Calculations on Sc4Nb4Sn3Ge (space group I4mm) with r²SCAN+rVV10 (remark: doubtful: the cell and its end members may not have kept one structure) yield an energy of mixing from ScNbGe and ScNbSn in the P4/nmm structure of 15.02 meV/atom.